Computed values

Cu2Ta3 [I4/mmm], neutral tantalum-site vacancy (9-fold site), 25-atom cell, Cu-rich; r²SCAN+SOC (remark: doubtful: it includes the strain energy of another functional's geometry); E_f 2.9 eV
AlGeSc [C2/m]; DFT (r2SCAN); formation energy per atom -0.6 eV atom⁻¹
Sr5O4 [I4/m]; SevenNet-0 (machine-learned potential); formation energy per atom -2.3 eV atom⁻¹
Ca3CuRh [P21/m]; DFT (PBEsol); DOS within ~0.4 eV of E_F 0.434 states/eV per atom
F7In3Se [P3m1]; HSE06+D3; theoretical energy band gap 4.0 eV
Hg2Rh [P4/mmm], neutral mercury-site vacancy, 24-atom cell, Rh-rich; r²SCAN+SOC; E_f 1.8 eV
BiO6Ru2Sc [R3]; BLYP (remark: doubtful: the average over energy may be far from the value at the Fermi level itself, and can even change the other way); DOS within ~0.4 eV of E_F 0.673 states/eV per atom
GeS3Sn [P21/c], two-dimensional structure, 2 layers; rev-vdW-DF2; electron affinity 4.0 eV
N2Se2Sr5(110) surface [C2/m], 9.2 Å film; r²SCAN+D4; surface energy γ 0.7 J m⁻²
F6InZn [R-3]; DFT (r2SCAN); average volume per atom 13 A^3/atom
ordered PbSe0.5Te0.5 [Pm], antimony-on-tellurium substitution (site 2 of 3), 1 in 6; hybrid DFT (HSE06) (remark: doubtful: it includes the strain energy of another functional's geometry); substitutional energy 1.5 eV
MnNi2Sc3 [P4/mmm]; hybrid DFT (HSE06); theoretical energy band gap 0.0 eV
Ag2Pd3Pt [P21/m]; EV93; DOS within ~0.4 eV of E_F 0.972 states/eV per atom
AlCu8Ga3Y2 [P-4m2]; DFT (r2SCAN); average volume per atom 15 A^3/atom
monoclinic Ba2BiO6Sb, germanium-on-bismuth substitution, 1 in 4; DFT (r2SCAN); lattice constant a 10.42 Å; b lattice parameter 6.101 Å; unit-cell edge length c 6.077 Å; average nearest-neighbor distance at the 6-coordinate dopant site 2.136 Å; change in cell volume per atom -0.040 %
BiNO4 [Aem2], two-dimensional structure, 1 layer; r²SCAN+D3(BJ)-ATM; electron affinity 5.1 eV
Ti6CN2O3 [P-1]; r²SCAN+rVV10; DOS within ~0.4 eV of E_F 0.399 states/eV per atom
Al2Mg6Sr [P4/mmm], neutral aluminum-site vacancy, 72-atom cell; OFR2; DOS within ~0.4 eV of E_F 0.443 states/eV per atom
Cl4Cu [C2/m]; HSE06+D3(BJ); threshold energy for strong absorption (10 per micrometer) 3.546 eV; reflectance at 589 nm 9.046 %; n(589 nm) 1.860; Im(ñ) at 589 nm 0.000; n(193 nm) 1.567; Im(ñ) at 193 nm 0.425
S2Te [C2], two-dimensional structure, 4 layers; sX-LDA; theoretical energy band gap 1.9 eV
CGe [Cmc21]; DFT (PBEsol); average volume per atom 12 A^3/atom
CuNiSr2 [R3m], neutral nickel-site vacancy, 28-atom cell; hybrid DFT (HSE06); DOS within ~0.4 eV of E_F 0.532 states/eV per atom
Mo3Si4Zr2 [P21/c], neutral silicon-site vacancy (next to 5 Mo, 1 Si and 3 Zr), 36-atom cell; HSE03; DOS within ~0.4 eV of E_F 0.474 states/eV per atom
Sc5GaN6 [P4/mmm]; rSCAN; theoretical largest E_g near the Fermi energy 0.499 eV; theoretical E_gap (HOMO-LUMO) 0.499 eV